At the transition-state theory on rev-vdW-DF2//r2SCAN+rVV10 level, the reaction [C6H5N3]* + Mo(CO)6 → [C6H5N3]Mo(CO)5* + CO at a full inhibitor layer of benzotriazole (bound by benzotriazole → C6H5N3*; 2.0 per nm²) on bare W(110) (1.48 nm² cell, gas at 10 Pa) (remark: not checked against measurements; with estimated vibrations) shows a log₁₀ of the net reaction rate per surface site (s⁻¹) at 150 °C, side reactions ignored of -12.4, a log₁₀ of the net reaction rate per surface site (s⁻¹) at 250 °C, side reactions ignored of -10.5 and a log₁₀ of the net reaction rate per surface site (s⁻¹) at 350 °C, side reactions ignored of -9.2. According to transition-state theory on r2SCAN+rVV10, the reaction O-[C3H9Si]* + Hf(NEtMe)4 → O-Hf(NEtMe)3* + [C3H9Si]NEtMe (Hf(NEtMe)4 = tetrakis(ethylmethylamido)hafnium) at a full inhibitor layer of (dimethylamino)trimethylsilane (bound by SiMe3(NMe2) + H* → SiC3H9* + C2H7N; 2.8 per nm²) on amorphous SiO₂ surface with an OH density of 4.1 nm⁻² (supercell area 1.45 nm², p_gas = 10 Pa) (remark: not checked against measurements; a higher saddle may lie on the way; from a constrained structure, not a true saddle; one patch of a glass that a learned potential made; the slab has a lower form; with estimated vibrations) has a log₁₀ of the net reaction rate per surface site (s⁻¹) at 150 °C, side reactions ignored of -31.6, a log₁₀ of the net reaction rate per surface site (s⁻¹) at 250 °C, side reactions ignored of -27.1 and a log₁₀ of the net reaction rate per surface site (s⁻¹) at 350 °C, side reactions ignored of -24.0. According to transition-state theory on r2SCAN+rVV10, the reaction C11H19O2* + H2 → Hthd + H* at a full inhibitor layer of 2,2,6,6-tetramethyl-3,5-heptanedione (enol) (bound by Hthd + NH2* → C11H19O2* + NH3; 1.7 per nm²) on amorphous Si3N4 with 4.3 NH2 and 4.3 NH per nm² (1.16 nm² cell, gas at 10 Pa) (remark: this method missed its lab check on layers' densities and losses; crowded by its periodic images; its edge-sharing tetrahedra may be unusually reactive; one patch of a glass that a learned potential made; the slab has a lower form) has a log₁₀ of the net reaction rate per surface site (s⁻¹) at 150 °C, side reactions ignored of -21.7, a log₁₀ of the net reaction rate per surface site (s⁻¹) at 250 °C, side reactions ignored of -17.2, a log₁₀ of the net reaction rate per surface site (s⁻¹) at 350 °C, side reactions ignored of -14.1 and a log₁₀ of the net reaction rate per surface site (s⁻¹) at 450 °C, side reactions ignored of -11.9. At the transition-state theory on optB88-vdW//r2SCAN+rVV10 level, the reaction [C6H7N]* + MoCl5 → [C6H7N]·MoCl5 at a full inhibitor layer of aniline (bound by aniline → C6H6N* + H*; 1.7 per nm²) on clean amorphous HfO₂ (supercell area 1.19 nm², p_gas = 10 Pa) (remark: not checked against measurements; one patch of a glass that a learned potential made; with estimated vibrations) shows a log₁₀ of the net reaction rate per surface site (s⁻¹) at 250 °C, side reactions ignored of -13.3, a log₁₀ of the net reaction rate per surface site (s⁻¹) at 400 °C, side reactions ignored of -5.8 and a log₁₀ of the net reaction rate per surface site (s⁻¹) at 550 °C, side reactions ignored of -1.4. According to transition-state theory on rev-vdW-DF2//r2SCAN+rVV10, the reaction Ru(dmbd)(CO)3 → Ru(dmbd)(CO)2* + CO (Ru(dmbd)(CO)3 = tricarbonyl(2,3-dimethylbutadiene)ruthenium) on amorphous Al₂O₃ surface with an OH density of 7.2 nm⁻² (supercell area 1.11 nm², p_gas = 10 Pa) (remark: this method missed its lab check on sticking probabilities; one patch of a glass that a learned potential made; the slab has a lower form) has a log₁₀ of the net reaction rate per surface site (s⁻¹) at 150 °C, side reactions ignored of -11.6, a log₁₀ of the net reaction rate per surface site (s⁻¹) at 250 °C, side reactions ignored of -9.7, a log₁₀ of the net reaction rate per surface site (s⁻¹) at 350 °C, side reactions ignored of -8.4 and a log₁₀ of the net reaction rate per surface site (s⁻¹) at 450 °C, side reactions ignored of -7.4. At the transition-state theory on r2SCAN+rVV10 level, the reaction C4H10O3P* + H2O → BuPO3H2 + OH* at a full inhibitor layer of butylphosphonic acid (bound by BuPO3H2 + OH* → PC4H10O3* + H2O; 4.7 per nm²) on amorphous Ta₂O₅ surface with an OH density of 4.7 nm⁻² (supercell area 1.27 nm², p_gas = 10 Pa) (remark: this method missed its lab check on layers' densities and losses; a higher saddle may lie on the way; no saddle was found; one patch of a glass that a learned potential made; the barrier from the intact adsorbed state is unknown; the loss may only thin the layer; the reference surface relaxed to a lower form; the slab has a lower form) shows a log₁₀ of the net reaction rate per surface site (s⁻¹) at 150 °C, side reactions ignored of -7.9, a log₁₀ of the net reaction rate per surface site (s⁻¹) at 250 °C, side reactions ignored of -4.6, a log₁₀ of the net reaction rate per surface site (s⁻¹) at 350 °C, side reactions ignored of -2.3 and a log₁₀ of the net reaction rate per surface site (s⁻¹) at 450 °C, side reactions ignored of -0.7. According to transition-state theory on rev-vdW-DF2//r2SCAN+rVV10, the reaction Hf(NMe2)4 → C8H23HfN4* + H* (by C-H scission; Hf(NMe2)4 = tetrakis(dimethylamido)hafnium) at a full inhibitor layer of pivalic acid (bound by tBuCOOH → C5H9O2* + ½ H2; 3.8 per nm²) on bare Ru(0001) slab (supercell area 1.57 nm², p_gas = 10 Pa) (remark: not checked against measurements; assumes that the H is carried off; with estimated vibrations) has a log₁₀ of the net reaction rate per surface site (s⁻¹) at 150 °C, side reactions ignored of -18.5, a log₁₀ of the net reaction rate per surface site (s⁻¹) at 250 °C, side reactions ignored of -16.2 and a log₁₀ of the net reaction rate per surface site (s⁻¹) at 350 °C, side reactions ignored of -14.7. According to transition-state theory on optB88-vdW//r2SCAN+rVV10, the reaction C2H5* → C2H4 + H* at a full inhibitor layer of iodoethane (bound by EtI → C2H5* + I*; 2.7 per nm²) on bare Cu(111) slab (1.48 nm² supercell) (remark: r2SCAN+rVV10 missed its lab check on layers' densities and losses) has a log₁₀ of the net reaction rate per surface site (s⁻¹) at 150 °C, side reactions ignored of 4.5, a log₁₀ of the net reaction rate per surface site (s⁻¹) at 250 °C, side reactions ignored of 6.1, a log₁₀ of the net reaction rate per surface site (s⁻¹) at 350 °C, side reactions ignored of 7.2 and a log₁₀ of the net reaction rate per surface site (s⁻¹) at 450 °C, side reactions ignored of 7.9. According to transition-state theory on r2SCAN+rVV10, the reaction C2H3O2* → C2H3O* + O* at a full inhibitor layer of acetic acid (bound by AcOH → C2H3O2* + ½ H2; 5.6 per nm²) on clean (100) surface of TiN (1.78 nm² supercell) (remark: this method missed its lab check on layers' densities and losses; faster ways of decomposing weren't searched; the product can fall back, so it assumes a further step that takes 1 s; the products may lie far above their lowest places) has a log₁₀ of the net reaction rate per surface site (s⁻¹) at 150 °C, side reactions ignored of -23.5, a log₁₀ of the net reaction rate per surface site (s⁻¹) at 250 °C, side reactions ignored of -19.0, a log₁₀ of the net reaction rate per surface site (s⁻¹) at 350 °C, side reactions ignored of -16.0 and a log₁₀ of the net reaction rate per surface site (s⁻¹) at 450 °C, side reactions ignored of -13.8. At the transition-state theory on r2SCAN+rVV10 level, the reaction C2H5S* → C2H4 + SH* at a full inhibitor layer of ethanethiol (bound by EtSH → C2H5S* + ½ H2; 5.9 per nm²) on bare Mo(110) (1.54 nm² cell) (remark: this method missed its lab check on layers' densities and losses; the loss may only thin the layer; with estimated vibrations) shows a log₁₀ of the net reaction rate per surface site (s⁻¹) at 150 °C, side reactions ignored of -2.2, a log₁₀ of the net reaction rate per surface site (s⁻¹) at 250 °C, side reactions ignored of 0.8, a log₁₀ of the net reaction rate per surface site (s⁻¹) at 350 °C, side reactions ignored of 2.8 and a log₁₀ of the net reaction rate per surface site (s⁻¹) at 450 °C, side reactions ignored of 4.2.